First-principles data

crystal	symmetry	case	functional	remark	result
tetragonal IrTa7	I4/mmm	-	DFT (r2SCAN)	-	lowest zone-centre optic mode frequency (negative when imaginary) 109.6 cm-1
tetragonal FeGa2Te4	P-42m	-	MACE-MPA-0 (machine-learned potential)	not the ground state	lowest zone-centre optic mode frequency (negative when imaginary) 58.57 cm-1
tetragonal Mo7Ti	P4/mmm	-3% biaxial (001) strain at constant perpendicular cell length	DFT (r2SCAN)	-	lowest zone-centre optic mode frequency (negative when imaginary) 167.1 cm-1
Sr7CaN4	R3m	-	DFT (r2SCAN)	-	lowest zone-centre optic mode frequency (negative when imaginary) 89.62 cm-1
orthorhombic Ta3Ti2W	Cmmm	-	DFT-PBEsol	-	lowest zone-centre optic mode frequency (negative when imaginary) 80.41 cm-1
monoclinic nickel tungstate	-	+2% biaxial (001) strain at constant perpendicular cell length	hybrid DFT (HSE06)	not the ground state	lowest zone-centre optic mode frequency (negative when imaginary) 85.37 cm-1
triclinic Ba2SSeTe2	P1	-	DFT-PBEsol	-	lowest zone-centre optic mode frequency (negative when imaginary) 30.19 cm-1
trigonal Ag2BaMgO8V2	P-3	+2.25% uniaxial strain parallel to [1-100]	hybrid DFT (HSE06)	-	lowest zone-centre optic mode frequency (negative when imaginary) 39.74 cm-1
Al3N2P	P3m1	+4.5% shear strain between [0001] and [11-20]	SevenNet-0 (machine-learned potential)	-	lowest zone-centre optic mode frequency (negative when imaginary) 55.32 cm-1
tetragonal CoNiRu4	P4/mmm	-	DFT (r2SCAN)	-	lowest zone-centre optic mode frequency (negative when imaginary) 99.20 cm-1
Sr3SSe2	P-3m1	at 2 GPa	DFT-PBEsol	-	lowest zone-centre optic mode frequency (negative when imaginary) 86.37 cm-1; average high-frequency dielectric constant 5.331; static refractive index n(0) averaged over directions 2.309; birefringence n∥ − n⊥ relative to the optic axis -0.004
triclinic Br2I4InK2Sc	P-1	cell parameters taken from Rb2ScInI4Br2	DFT (r2SCAN)	-	lowest zone-centre optic mode frequency (negative when imaginary) 24.91 cm-1; average high-frequency dielectric constant 3.874; static refractive index n(0) averaged over directions 1.968
β-tungsten diphosphide	-	-1% (001) biaxial strain	DFT (r2SCAN)	-	lowest zone-centre optic mode frequency (negative when imaginary) 166.1 cm-1
Sr2P2O7	C2/m	-	MACE-MPA-0 (machine-learned potential)	-	lowest zone-centre optic mode frequency (negative when imaginary) 58.92 cm-1
rhombohedral tantalum monoxide	R-3m	at 16 gigapascals	hybrid DFT (HSE06)	-	lowest zone-centre optic mode frequency (negative when imaginary) 256.5 cm-1
orthorhombic CaCuGaSr	Amm2	-	DFT-PBEsol	-	lowest zone-centre optic mode frequency (negative when imaginary) 80.15 cm-1; electron-phonon coupling constant λ 0.423; electron mean free path λ (300 K) 5.501 nm
Pt6CuSb	Fm-3m	-	PET-OMat-S (machine-learned potential)	-	lowest zone-centre optic mode frequency (negative when imaginary) 16.54 cm-1
trigonal Cl2HK3	P-3m1	-1.5% uniaxial strain parallel to [11-20]	DFT-PBEsol	-	lowest zone-centre optic mode frequency (negative when imaginary) 66.07 cm-1; average high-frequency dielectric constant 2.517; static refractive index n(0) averaged over directions 1.587
Sr2Sc2O5	C2/m	at 2.5 GPa	DFT-PBEsol	-	lowest zone-centre optic mode frequency (negative when imaginary) 118.0 cm-1; average high-frequency dielectric constant 4.306; static refractive index n(0) averaged over directions 2.075
L21 InPd2Sc	-	-	HISS	-	lowest zone-centre optic mode frequency (negative when imaginary) 92.22 cm-1
monoclinic F2O2Rb	C2/m	-	DFT-PBEsol	-	lowest zone-centre optic mode frequency (negative when imaginary) -36.54 cm-1
Sr2AlNbO6	Fm-3m	+1% biaxial strain in the (110) plane	DFT (r2SCAN)	doubtful: two programs disagree under PBEsol	lowest zone-centre optic mode frequency (negative when imaginary) 35.50 cm-1
orthorhombic FeMnNb4Ta4	Cmmm	+2.4% uniaxial strain parallel to [010]	MACE-MPA-0 (machine-learned potential)	-	lowest zone-centre optic mode frequency (negative when imaginary) 68.96 cm-1
tetragonal lead metatantalate	P4/mmm	+1.5% uniaxial strain parallel to [001]	DFT (r2SCAN)	-	lowest zone-centre optic mode frequency (negative when imaginary) -55.58 cm-1; average high-frequency dielectric constant 5.489; static refractive index n(0) averaged over directions 2.343; birefringence n∥ − n⊥ relative to the optic axis -0.074
trigonal C4Si2TiW	P3m1	-	hybrid DFT (HSE06)	-	lowest zone-centre optic mode frequency (negative when imaginary) 59.17 cm-1
tetragonal Mn2PdZr3	P4/mmm	-	SevenNet-0 (machine-learned potential)	-	lowest zone-centre optic mode frequency (negative when imaginary) 66.66 cm-1
monoclinic Ag2CS3	P21/m	-	r²SCAN+D3(BJ)	-	lowest zone-centre optic mode frequency (negative when imaginary) 12.92 cm-1
trigonal Cs2S4ScY	P-3m1	-	DFT (r2SCAN)	-	lowest zone-centre optic mode frequency (negative when imaginary) 48.54 cm-1; mean κ_lat (T = 300 K) 3.596 W m⁻¹ K⁻¹; κ_lat ⊥ c at 300 K 4.136 W m⁻¹ K⁻¹; lattice contribution to the c-axis thermal conductivity at 300 K 2.516 W m⁻¹ K⁻¹; directionally averaged lattice thermal conductivity at 300 K without isotope scattering 3.602 W m⁻¹ K⁻¹
orthorhombic MgOY3	Pmmm	-	SevenNet-l3i5 (machine-learned potential)	-	lowest zone-centre optic mode frequency (negative when imaginary) 49.10 cm-1
tetragonal BCuHgSe4Zn	I-4	-	DFT (r2SCAN)	-	lowest zone-centre optic mode frequency (negative when imaginary) 41.19 cm-1
cubic Ag3LiSe4Zr	P-43m	-	LDA+U	-	lowest zone-centre optic mode frequency (negative when imaginary) 38.91 cm-1; average high-frequency dielectric constant 6.850; static refractive index n(0) averaged over directions 2.617; birefringence n∥ − n⊥ relative to the optic axis 0.000
trigonal CSi5	P3m1	at 2 gigapascals	MEAM (force field)	-	lowest zone-centre optic mode frequency (negative when imaginary) 148.8 cm-1